Relaxed structures from a DFT study of a Ga vacancy near the interface of pseudomorphic Al0.25Ga0.75N on GaN(0001)

They can include metastable forms and reference structures, such as a clean host or a free molecule. Learned potentials proposed many of the starting structures, and made any amorphous part.

A periodic cell (Al40Ga279N320, charge -1, net moment 2 μB), relaxed in HSE06:
639
Lattice="12.7344 11.0283 0 -12.7344 11.0283 0 0 0 25.7721" pbc="T T T"
N 0 1.841 0.713
N -4.778 4.594 0.714
N -1.591 4.594 0.714
N 1.589 4.594 0.714
N 4.775 4.595 0.715
N -6.368 7.352 0.67
N -3.184 7.353 0.714
N -0.001 7.351 0.67
N 3.181 7.355 0.714
N 6.365 7.354 0.666
N -11.141 10.109 0.713
N -7.962 10.108 0.714
N -4.774 10.106 0.715
N -1.595 10.107 0.714
N 1.592 10.109 0.714
N 4.771 10.11 0.713
N 7.96 10.11 0.711
N 11.14 10.109 0.711
N -9.551 12.866 0.669
N -6.368 12.867 0.715
N -3.184 12.865 0.666
N -0.001 12.869 0.711
N 3.182 12.867 0.669
N 6.366 12.869 0.713
N 9.55 12.867 0.668
N -4.778 15.623 0.701
N -1.59 15.623 0.708
N 1.589 15.623 0.712
N 4.777 15.623 0.714
N -3.184 18.384 0.708
N 0 18.382 0.667
N 3.183 18.383 0.713
Ga -3.185 3.67 1.336
Ga -0.001 3.676 1.349
Ga 3.183 3.67 1.336
Ga -4.781 6.435 1.336
Ga -1.588 6.435 1.336
Ga 1.586 6.436 1.336
Ga 4.78 6.438 1.334
Ga -9.552 9.19 1.348
Ga -6.368 9.184 1.336
Ga -3.184 9.189 1.349
Ga -0.001 9.185 1.335
Ga 3.182 9.192 1.348
Ga 6.367 9.186 1.332
Ga 9.55 9.19 1.344
Ga -11.139 11.95 1.335
Ga -7.965 11.949 1.336
Ga -4.77 11.949 1.334
Ga 7.963 11.95 1.334
Ga 11.137 11.95 1.334
Ga -1.597 11.95 1.332
Ga 1.595 11.951 1.334
Ga 4.769 11.951 1.334
Ga -6.366 14.706 1.342
Ga -3.185 14.7 1.326
Ga -0.002 14.705 1.344
Ga 3.182 14.7 1.334
Ga 6.366 14.704 1.349
Ga -4.78 17.464 1.326
Ga -1.589 17.464 1.329
Ga 1.585 17.464 1.333
Ga 4.779 17.464 1.335
Ga -0.001 20.213 1.333
N -3.185 3.674 3.294
N -0.001 3.676 3.302
N 3.182 3.674 3.294
N -4.778 6.434 3.294
N -1.591 6.434 3.295
N 1.589 6.434 3.294
N 4.776 6.435 3.292
N -9.552 9.19 3.301
N -6.368 9.188 3.294
N -3.185 9.19 3.302
N -0.001 9.188 3.294
N 3.182 9.191 3.301
N 6.366 9.189 3.291
N 9.55 9.191 3.298
N -11.142 11.948 3.293
N -7.962 11.948 3.294
N -4.774 11.948 3.292
N -1.594 11.948 3.292
N 1.593 11.949 3.293
N 4.773 11.949 3.293
N 7.96 11.949 3.293
N 11.14 11.949 3.293
N -6.368 14.705 3.297
N -3.185 14.702 3.287
N -0.001 14.705 3.299
N 3.183 14.703 3.293
N 6.366 14.705 3.302
N -4.778 17.462 3.287
N -1.591 17.463 3.289
N 1.589 17.463 3.292
N 4.776 17.463 3.294
N -0.001 20.217 3.292
Ga -0.001 1.837 3.93
Ga -4.776 4.595 3.931
Ga -1.594 4.595 3.931
Ga 1.592 4.596 3.931
Ga 4.774 4.596 3.927
Ga -6.368 7.352 3.934
Ga -3.185 7.351 3.931
Ga -0.001 7.352 3.934
Ga 3.183 7.352 3.929
Ga 6.367 7.352 3.929
Ga -11.145 10.11 3.929
Ga -7.959 10.11 3.93
Ga -4.777 10.11 3.93
Ga -1.592 10.11 3.929
Ga 1.59 10.11 3.929
Ga 4.776 10.11 3.929
Ga 7.957 10.11 3.928
Ga 11.142 10.109 3.928
Ga -9.552 12.866 3.934
Ga -6.368 12.866 3.927
Ga -3.184 12.868 3.929
Ga -0.001 12.866 3.928
Ga 3.182 12.867 3.932
Ga 6.366 12.865 3.93
Ga 9.55 12.866 3.933
Ga -4.775 15.625 3.925
Ga -1.594 15.624 3.925
Ga 1.591 15.624 3.928
Ga 4.773 15.624 3.93
Ga -3.185 18.379 3.925
Ga -0.002 18.38 3.93
Ga 3.182 18.379 3.93
N -0.001 1.838 5.887
N -4.776 4.595 5.888
N -1.593 4.595 5.888
N 1.591 4.595 5.887
N 4.774 4.595 5.884
N -6.368 7.352 5.889
N -3.185 7.351 5.887
N -0.001 7.352 5.889
N 3.182 7.352 5.886
N 6.366 7.353 5.885
N -11.144 10.109 5.886
N -7.96 10.109 5.887
N -4.777 10.109 5.886
N -1.593 10.109 5.886
N 1.59 10.11 5.886
N 4.775 10.11 5.885
N 7.958 10.11 5.885
N 11.142 10.11 5.885
N -9.552 12.866 5.888
N -6.368 12.866 5.884
N -3.185 12.867 5.885
N -0.001 12.866 5.885
N 3.182 12.866 5.888
N 6.366 12.866 5.886
N 9.55 12.866 5.888
N -4.776 15.624 5.882
N -1.593 15.624 5.882
N 1.591 15.624 5.885
N 4.774 15.623 5.887
N -3.185 18.38 5.882
N -0.001 18.381 5.886
N 3.182 18.38 5.886
Ga -3.185 3.676 6.525
Ga -0.001 3.676 6.524
Ga 3.183 3.677 6.523
Ga -4.776 6.433 6.525
Ga -1.593 6.433 6.525
Ga 1.591 6.433 6.524
Ga 4.775 6.433 6.522
Ga -9.552 9.19 6.523
Ga -6.368 9.191 6.524
Ga -3.184 9.191 6.523
Ga -0.001 9.191 6.524
Ga 3.183 9.191 6.523
Ga 6.366 9.191 6.522
Ga 9.55 9.19 6.521
Ga -11.144 11.947 6.524
Ga -7.959 11.947 6.523
Ga -4.777 11.948 6.522
Ga -1.593 11.948 6.522
Ga 1.59 11.948 6.523
Ga 4.774 11.947 6.524
Ga 7.957 11.947 6.523
Ga 11.142 11.946 6.524
Ga -6.368 14.705 6.521
Ga -3.185 14.705 6.52
Ga -0.002 14.705 6.521
Ga 3.182 14.705 6.523
Ga 6.366 14.704 6.524
Ga -4.776 17.461 6.52
Ga -1.594 17.461 6.52
Ga 1.59 17.461 6.523
Ga 4.773 17.461 6.524
Ga -0.002 20.218 6.523
N -3.185 3.676 8.479
N -0.001 3.676 8.481
N 3.183 3.677 8.478
N -4.776 6.433 8.479
N -1.593 6.433 8.479
N 1.591 6.433 8.478
N 4.774 6.433 8.476
N -9.552 9.19 8.481
N -6.369 9.19 8.478
N -3.185 9.19 8.48
N -0.001 9.191 8.478
N 3.182 9.191 8.48
N 6.366 9.191 8.476
N 9.55 9.19 8.478
N -11.144 11.947 8.478
N -7.96 11.947 8.477
N -4.777 11.947 8.476
N -1.593 11.947 8.476
N 1.59 11.947 8.477
N 4.774 11.947 8.478
N 7.957 11.947 8.478
N 11.141 11.947 8.479
N -6.368 14.704 8.477
N -3.185 14.705 8.474
N -0.001 14.705 8.478
N 3.182 14.705 8.478
N 6.366 14.704 8.482
N -4.776 17.462 8.474
N -1.593 17.462 8.474
N 1.591 17.461 8.477
N 4.774 17.461 8.479
N -0.001 20.219 8.477
Ga -0.001 1.836 9.118
Ga -4.776 4.595 9.118
Ga -1.594 4.595 9.118
Ga 1.592 4.596 9.117
Ga 4.774 4.596 9.116
Ga -6.369 7.352 9.115
Ga -3.185 7.351 9.118
Ga -0.001 7.353 9.115
Ga 3.183 7.352 9.116
Ga 6.367 7.352 9.113
Ga -11.146 10.109 9.118
Ga -7.959 10.11 9.117
Ga -4.778 10.11 9.116
Ga -1.592 10.111 9.117
Ga 1.59 10.111 9.117
Ga 4.776 10.11 9.117
Ga 7.957 10.109 9.117
Ga 11.142 10.109 9.117
Ga -9.552 12.866 9.114
Ga -6.368 12.866 9.116
Ga -3.184 12.867 9.112
Ga -0.002 12.866 9.116
Ga 3.182 12.866 9.115
Ga 6.366 12.864 9.118
Ga 9.549 12.865 9.116
Ga -4.775 15.625 9.114
Ga -1.595 15.624 9.115
Ga 1.591 15.624 9.117
Ga 4.772 15.624 9.118
Ga -3.185 18.379 9.115
Ga -0.002 18.38 9.114
Ga 3.181 18.379 9.117
N -0.001 1.835 11.073
N -4.775 4.596 11.074
N -1.595 4.596 11.074
N 1.593 4.597 11.072
N 4.772 4.596 11.07
N -3.185 7.349 11.073
N -6.369 7.352 11.068
N -0.001 7.352 11.068
N 3.182 7.351 11.07
N 6.367 7.353 11.062
N -11.146 10.11 11.073
N -7.958 10.11 11.072
N -4.779 10.109 11.07
N -1.591 10.111 11.071
N 1.588 10.111 11.072
N 4.776 10.111 11.072
N 7.955 10.11 11.07
N 11.143 10.11 11.072
N -9.552 12.866 11.066
N -6.368 12.864 11.07
N -3.184 12.867 11.062
N -0.002 12.864 11.07
N 3.182 12.866 11.067
N 6.366 12.863 11.073
N 9.549 12.865 11.068
N -4.774 15.625 11.067
N -1.596 15.625 11.068
N 1.592 15.625 11.071
N 4.771 15.624 11.073
N -3.185 18.378 11.068
N -0.002 18.38 11.065
N 3.182 18.377 11.073
Ga -3.185 3.672 11.714
Ga -0.001 3.675 11.702
Ga 3.183 3.674 11.711
Ga -4.779 6.434 11.713
Ga -1.591 6.434 11.713
Ga 1.589 6.435 11.713
Ga 4.777 6.436 11.71
Ga -9.552 9.19 11.702
Ga -6.368 9.188 11.713
Ga -3.184 9.191 11.702
Ga -0.002 9.189 11.714
Ga 3.182 9.191 11.702
Ga 6.366 9.187 11.714
Ga 9.549 9.188 11.703
Ga -11.141 11.948 11.714
Ga -7.962 11.949 11.711
Ga -4.773 11.949 11.71
Ga 1.59 11.95 11.715
Ga 4.771 11.948 11.715
Ga 7.959 11.946 11.715
Ga 11.139 11.946 11.714
Ga -1.596 11.95 11.713
Ga -6.365 14.706 11.702
Ga -3.185 14.704 11.714
Ga -0.004 14.705 11.703
Ga 3.18 14.702 11.714
Ga 6.365 14.703 11.703
Ga -4.778 17.462 11.714
Ga -1.593 17.462 11.715
Ga 1.586 17.462 11.714
Ga 4.775 17.462 11.714
Ga -0.002 20.215 11.714
N -0.001 3.675 13.649
N -9.552 9.19 13.649
N -3.184 9.189 13.647
N 3.181 9.192 13.647
N 9.549 9.19 13.646
N -6.366 14.706 13.647
N -0.003 14.704 13.646
N 6.365 14.703 13.649
N -3.185 3.64 13.673
N 3.181 3.641 13.668
N -4.807 6.449 13.672
N -1.563 6.449 13.672
N 1.56 6.451 13.671
N 4.803 6.454 13.664
N -6.368 9.155 13.672
N -0.002 9.155 13.672
N 6.366 9.156 13.669
N -11.112 11.965 13.673
N -7.991 11.963 13.668
N -4.745 11.962 13.664
N -1.623 11.965 13.668
N 1.618 11.966 13.672
N 4.743 11.965 13.672
N 7.987 11.963 13.673
N 11.112 11.964 13.672
N -3.185 14.67 13.664
N 3.181 14.67 13.672
N -4.807 17.479 13.664
N -1.563 17.479 13.666
N 1.56 17.479 13.671
N 4.804 17.478 13.672
N -0.001 20.184 13.671
Ga -0.001 1.838 14.292
Ga -4.779 4.593 14.291
Ga -1.591 4.593 14.291
Ga 1.59 4.595 14.29
Ga 4.776 4.599 14.281
Al -6.369 7.352 14.277
Ga -3.184 7.354 14.29
Al -0.001 7.353 14.277
Ga 3.184 7.356 14.292
Al 6.369 7.35 14.281
Ga -11.144 10.107 14.292
Ga -7.961 10.108 14.291
Ga -4.773 10.11 14.291
Ga -1.595 10.112 14.294
Ga 1.591 10.11 14.292
Ga 4.774 10.107 14.294
Ga 7.959 10.103 14.297
Ga 11.137 10.104 14.294
Al -9.55 12.867 14.277
Ga -6.365 12.866 14.281
Al -3.185 12.871 14.281
Ga -0.006 12.871 14.297
Al 3.18 12.867 14.278
Ga 6.365 12.866 14.293
Al 9.549 12.863 14.278
Ga -4.769 15.628 14.305
Ga -1.596 15.623 14.302
Ga 1.584 15.622 14.294
Ga 4.774 15.621 14.292
Ga -3.187 18.379 14.302
Al -0.006 18.378 14.279
Ga 3.18 18.381 14.292
N 0.001 1.873 16.247
N -4.806 4.576 16.246
N -1.562 4.575 16.246
N 1.561 4.578 16.246
N 4.801 4.584 16.231
N -6.368 7.35 16.171
N -3.185 7.383 16.245
N -0.002 7.35 16.17
N 3.178 7.391 16.245
N 6.359 7.353 16.161
N -11.112 10.093 16.247
N -7.989 10.091 16.246
N -4.746 10.086 16.245
N -1.624 10.089 16.245
N 1.618 10.094 16.246
N 4.741 10.095 16.246
N 7.987 10.089 16.249
N 11.112 10.092 16.246
N -9.548 12.868 16.172
N -6.365 12.894 16.231
N -3.189 12.861 16.161
N -0.006 12.903 16.249
N 3.179 12.868 16.171
N 6.366 12.901 16.247
N 9.55 12.865 16.172
N -4.802 15.609 16.246
N -1.563 15.611 16.239
N 1.559 15.607 16.245
N 4.805 15.605 16.246
N -3.182 18.415 16.239
N 0.001 18.383 16.17
N 3.183 18.415 16.246
Al 0.001 3.675 16.845
Ga 3.19 3.673 16.849
Ga -4.784 6.435 16.85
Ga -1.585 6.436 16.85
Ga 1.585 6.439 16.85
Ga 4.789 6.445 16.848
Al -9.551 9.19 16.845
Ga -6.366 9.181 16.85
Al -3.183 9.188 16.846
Al 3.181 9.194 16.847
Ga -7.959 11.953 16.849
Ga -4.759 11.954 16.848
Al -6.353 14.713 16.794
Al 6.365 14.702 16.847
Ga -3.185 3.664 16.85
Ga -0.003 9.183 16.851
Ga 6.365 9.17 16.862
Al 9.548 9.178 16.858
Ga 7.964 11.945 16.854
Ga 11.135 11.948 16.852
Ga -11.132 11.952 16.851
Ga -1.612 11.958 16.861
Ga 1.591 11.956 16.854
Ga 4.764 11.952 16.852
Ga -3.194 14.7 16.927
Al -0.014 14.71 16.858
Ga 3.177 14.698 16.852
Ga -4.786 17.457 16.927
Ga -1.594 17.462 16.857
Ga 1.578 17.465 16.852
Ga 4.78 17.464 16.85
Ga -0.003 20.208 16.852
N 0 3.678 18.738
N -9.549 9.189 18.738
N -3.182 9.175 18.739
N 3.174 9.2 18.739
N 9.568 9.215 18.744
N -6.578 14.582 18.663
N 0.026 14.711 18.744
N 6.369 14.706 18.739
N -3.184 3.638 18.808
N 3.178 3.644 18.809
N -4.809 6.447 18.808
N -1.56 6.447 18.808
N 1.558 6.451 18.808
N 4.794 6.471 18.807
N -6.366 9.146 18.808
N 0.005 9.138 18.807
N 6.335 9.193 18.815
N -4.735 11.944 18.807
N -1.608 11.92 18.814
N -11.104 11.969 18.809
N -7.988 11.956 18.809
N 1.622 11.968 18.81
N 4.734 11.983 18.808
N 7.991 11.971 18.809
N 11.117 11.976 18.809
N -3.065 14.57 18.789
N 3.189 14.674 18.808
N -1.556 17.485 18.808
N 1.562 17.486 18.809
N 4.808 17.48 18.808
N -4.832 17.635 18.789
N 0.006 20.186 18.809
Ga 0.004 1.847 19.41
Ga -4.783 4.588 19.41
Ga -1.586 4.588 19.41
Ga 1.581 4.594 19.41
Ga 4.763 4.638 19.428
Al -6.367 7.348 19.41
Al 0.001 7.347 19.41
Ga -3.184 7.353 19.411
Ga 3.179 7.373 19.41
Al 6.383 7.366 19.4
Ga -11.135 10.106 19.409
Ga -7.965 10.097 19.409
Ga -4.762 10.095 19.41
Ga -1.592 10.088 19.412
Ga 1.591 10.111 19.41
Ga 4.756 10.124 19.412
Ga 7.965 10.094 19.401
Ga 11.137 10.108 19.409
Ga -6.337 12.833 19.428
Al -9.542 12.87 19.408
Al -3.167 12.875 19.401
Ga -0.014 12.883 19.401
Al 3.176 12.875 19.409
Ga 6.366 12.873 19.409
Al 9.551 12.864 19.408
Ga -1.631 15.605 19.391
Ga 1.584 15.623 19.41
Ga 4.783 15.619 19.41
Ga -3.22 18.36 19.391
Al -0.01 18.377 19.407
Ga 3.181 18.387 19.41
N -6.367 7.349 21.301
N -0.001 7.348 21.302
N 6.35 7.37 21.306
N -3.179 12.844 21.306
N -9.548 12.867 21.301
N 3.18 12.871 21.302
N 9.552 12.868 21.301
N 0.003 18.384 21.302
N 0.003 1.878 21.37
N -4.808 4.575 21.371
N -1.56 4.575 21.371
N 1.556 4.578 21.371
N 4.797 4.583 21.376
N -3.185 7.384 21.372
N 3.178 7.394 21.373
N -11.107 10.092 21.37
N -7.991 10.085 21.37
N -4.743 10.084 21.372
N -1.623 10.077 21.375
N 1.619 10.092 21.371
N 4.732 10.102 21.375
N 7.99 10.094 21.369
N 11.117 10.099 21.372
N -6.367 12.891 21.376
N -0.001 12.903 21.37
N 6.366 12.906 21.37
N -1.547 15.61 21.37
N 1.566 15.609 21.373
N 4.81 15.606 21.371
N -3.174 18.43 21.37
N 3.185 18.418 21.371
N -4.81 15.604 21.613
Ga -3.144 14.674 21.937
Ga -4.782 17.513 21.937
Ga -3.184 3.666 21.972
Al -0.002 3.676 21.974
Ga 3.174 3.668 21.973
Ga -4.784 6.435 21.972
Ga -1.585 6.435 21.973
Ga 1.584 6.439 21.973
Ga 4.783 6.45 21.976
Al -9.552 9.188 21.973
Ga -6.366 9.178 21.972
Al -3.183 9.185 21.975
Ga 0 9.178 21.973
Al 3.179 9.195 21.974
Ga 6.361 9.194 21.967
Al 9.554 9.195 21.964
Ga -7.971 11.942 21.973
Ga -4.758 11.946 21.976
Ga -1.594 11.942 21.968
Ga -11.135 11.951 21.97
Ga 1.595 11.955 21.968
Ga 4.763 11.958 21.972
Ga 7.966 11.951 21.967
Ga 11.137 11.953 21.971
Al -6.413 14.679 21.981
Al 0.003 14.708 21.964
Ga 3.183 14.699 21.971
Al 6.367 14.704 21.973
Ga -1.588 17.465 21.961
Ga 1.582 17.467 21.97
Ga 4.782 17.465 21.971
Ga 0 20.21 21.969
N -3.184 3.637 23.931
N 3.18 3.636 23.931
N -0.001 3.677 23.869
N -4.811 6.452 23.931
N -1.558 6.452 23.932
N 1.556 6.452 23.932
N 4.806 6.455 23.935
N -6.368 9.149 23.931
N 0 9.148 23.933
N -9.551 9.19 23.868
N -3.184 9.187 23.87
N 3.181 9.192 23.87
N 6.364 9.157 23.93
N 9.551 9.196 23.865
N -11.108 11.968 23.93
N -7.995 11.964 23.931
N -4.742 11.963 23.935
N -1.624 11.962 23.931
N 1.626 11.967 23.93
N 4.74 11.971 23.932
N 7.993 11.97 23.929
N 11.109 11.97 23.931
N -6.38 14.697 23.875
N -3.178 14.659 23.924
N 0.003 14.704 23.865
N 3.185 14.666 23.931
N 6.367 14.705 23.868
N -4.812 17.491 23.923
N -1.557 17.483 23.928
N 1.558 17.483 23.931
N 4.809 17.481 23.931
N 0.001 20.181 23.93
Ga 0 1.843 24.53
Ga -4.781 4.592 24.531
Ga -1.589 4.592 24.531
Ga 1.585 4.593 24.532
Ga 4.774 4.597 24.534
Al -6.368 7.351 24.541
Ga -3.184 7.355 24.532
Al -0.001 7.351 24.541
Ga 3.181 7.36 24.532
Al 6.367 7.357 24.535
Ga -11.139 10.107 24.529
Ga -7.964 10.104 24.531
Ga -4.771 10.104 24.532
Ga -1.596 10.105 24.53
Ga 1.595 10.109 24.53
Ga 4.769 10.11 24.529
Ga 7.963 10.108 24.526
Ga 11.138 10.108 24.527
Al -9.552 12.866 24.54
Ga -6.367 12.865 24.534
Al -3.181 12.865 24.535
Ga 0 12.872 24.526
Al 3.182 12.868 24.539
Ga 6.367 12.872 24.529
Al 9.55 12.867 24.539
Ga -4.776 15.624 24.509
Ga -1.587 15.622 24.52
Ga 1.586 15.622 24.527
Ga 4.779 15.621 24.53
Ga -3.183 18.388 24.52
Al -0.002 18.381 24.536
Ga 3.182 18.385 24.53
